Computed values

The complex formed by Mg on the In site and N on the O site in c-In$_2$O$_3$ (charge +2, C1 symmetry, local vibrational mode: the highest of 2, mainly a stretch of O-N) was studied in RPBE at r2SCAN's lattice (remark: its lab check passed, but had no case like this), where its harmonic vibrational wavenumber equals 1356 cm-1.
Within transition-state theory with Eckart tunneling on PW6B95-D3(BJ)//ωB97X-D3(BJ), the gas-phase reaction SiHCl$_2$F + HF → SiCl$_2$F$_2$ + H$_2$ (remark: the same calculation in ωB97M-V missed its lab check on rates) is found to have a log₁₀ of the rate coefficient in cm³ molecule⁻¹ s⁻¹ at 100 °C in the high-pressure limit of -31.6, a log₁₀ of the rate coefficient in cm³ molecule⁻¹ s⁻¹ at 200 °C in the high-pressure limit of -27.8, a log₁₀ of the rate coefficient in cm³ molecule⁻¹ s⁻¹ at 300 °C in the high-pressure limit of -25.2 and a log₁₀ of the rate coefficient in cm³ molecule⁻¹ s⁻¹ at 400 °C in the high-pressure limit of -23.4.
Pt(MeCp)Me3 adsorbed on a free monolayer of WS2 (coverage 0.72 per nm², intact) was studied in HSE06-D3//r2SCAN+rVV10 (remark: not checked against measurements), where its E$_{ads}$ (negative for stable adsorption) equals -0.89 eV.
Within HSE06 on r2SCAN geometries, a Ga atom (bonded to 5 O at 1.89 to 2.07 Å) in a-Ga-Zn-O (cation ratio Ga:Zn = 2:1) (defect-free, quenched sample 5) (remark: such values missed their lab check; a learned potential made the glass) is found to have a quadrupole interaction constant C_Q of the ⁷¹Ga nucleus of 9.3 MHz.
Within HSE06 ΔSCF on r2SCAN+rVV10 geometries, a C atom (bonded to 3 H and C; one of 2 alike) of intact adsorbed acetone on amorphous Si$_2$N$_2$O with surface densities of 1.7 NH$_2$, 3.4 OH and 3.4 NH per nm² (coverage 0.85 per nm²) (remark: not checked against measurements; one small patch, and a learned potential made the glass; the surface is metastable, as it has a lower form) is found to have a core-level C 1s binding-energy shift relative to C bonded to 3 H and C in gaseous acetone of -1.21 eV.
The reaction Si-OH + H2S → Si-SH + H2O of one molecule with one Si-OH bond in SiO$_2$ (amorphous, Si:OH = 6:1, model formula Si$_{36}$O$_{75}$H$_6$) (at one 1.61 Å bond picked for a low transition state, with the attacked Si bonded to 4 O, and the leaving O to 1 H and 1 Si at an angle of 125° to the bond, in the product) was studied in r2SCAN+rVV10 (remark: the glass is a bond-switching model), where its net Bader charge of the silicon atom under attack equals 3.14 e and its QTAIM charge of the molecule's S atom equals -0.67 e.
Within harmonic transition-state theory on rev-vdW-DF2, N$_2$H$_4$(ads) → 2 NH$_2$(ads) on Mo(321) with 10.8 preadsorbed F atoms per nm² (1.11 nm² cell) (remark: this method missed its lab check on clean surfaces' barriers) is found to have a log10 of the reverse rate coefficient in s⁻¹ per surface site at 300 °C, for unit coverages of the reacting species of -9.8.
Within RPBE on rescaled r2SCAN geometries, an extra H atom in amorphous Ti42C17N41 (mean over cells, most stable site half filled in equilibrium with ideal H2 gas) (remark: not checked against measurements; a learned potential made the glass) is found to have a log₁₀(p/bar) of the gas at 25 °C of -0.1, a log₁₀(p/bar) of the gas at 100 °C of 1.3 and a log₁₀(p/bar) of the gas at 400 °C of 3.9.
Within rev-vdW-DF2, the reaction Mo((CH3)3CN)2(NH)* → Mo((CH3)3CNH)((CH3)3CN)N* on Mo/N-terminated β-Mo2N(001) (remark: this method missed its lab check) is found to have a forward barrier E$_a$,fwd, referenced to the adsorbed reactant of 1.65 eV.
Within DD-r2SCAN, Ti on Zr's site in monoclinic ZrO2 [P21/c] (net spin 2 μB at charge +2 and 1 μB at charge +1) (remark: the same atoms are lower as another defect; such values missed their lab check) is found to have a vertical transition energy for radiative electron capture, initial charge state +2 of 4.01 eV.
Within DFT (r2SCAN), Ir on the Ti site in Ti$_5$Si$_3$ [P6$_3$/mcm] (the lowest of the inequivalent sites, rich limits set by the pure elements or spontaneous vacancies, ignoring other compounds) (remark: not checked against measurements) is found to have a solution energy of Ir under Ti-rich conditions, relative to bulk Ir of -0.04 eV and a solution energy of Ir under Si-rich conditions, relative to bulk Ir of -1.35 eV.
The band of the twist of CH2 bonded to C and N (mixed with the twist of CH2 bonded to two C; the lower in wavenumber of 2 such; one mode per cell) at the reacting site after the step O-H* + SiMe3(NC4H8) → O-SiMe2(NC4H8)* + CH4 on α-cristobalite SiO2(101) with 4.9 single silanols per nm² (1.6 nm² cell) was studied in r2SCAN+rVV10 (remark: the product may have lower forms), where its fraction of the band's vibrational character from the assigned motion equals 63 %.
Ar trapped at a vacancy of Co in CoSi2 [Fm-3m] (Ar next to 8 Si) was studied in r2SCAN+rVV10 on rescaled r2SCAN geometries (remark: not checked against measurements), where its interstitial Ar–vacancy binding energy without zero-point correction (positive = attractive) equals 1.63 eV and its Ar–vacancy binding energy (relative to interstitial Ar, positive for attraction, with r2SCAN ZPE correction) equals 1.62 eV.
a capacitor stack at 0 V (film: wurtzite AlN (0001), both electrodes: Ru (0001)) (8 cation planes thick, hcp Ru strained to fit the film, abrupt single-domain model, with 1/3 N removed for each outermost cation at its top interface) was studied in LDA on r2SCAN+rVV10 geometries (remark: not checked against measurements), where its [E(P↑) − E(P↓)]/A equals 0.28 J m⁻².
Within r2SCAN on r2SCAN+rVV10 geometries, one H2 molecule in vitreous GeSe$_2$ (at one cell's lowest site, centred 3.4 Å from the nearest atom of the undisturbed glass, closest contact H to Se 3.24 Å) (remark: not checked against measurements; a learned potential made the glass) is found to have an incorporation energy relative to the isolated gas species (negative if bound) of -0.02 eV.
Vacancy-mediated migration of W in RhAl [Pm$\bar{3}$m] (on Rh's site, paired with a vacancy of Rh, rich limits set by the pure elements or spontaneous vacancies, ignoring other compounds) was studied in optB86b-vdW on r2SCAN geometries (remark: the same calculation in r2SCAN missed its lab check; diffusion in real samples may be far faster), where its Q with thermal equilibrium vacancies (Rh-rich limit) equals 5.35 eV and its Q with thermal equilibrium vacancies (Al-rich limit) equals 3.62 eV.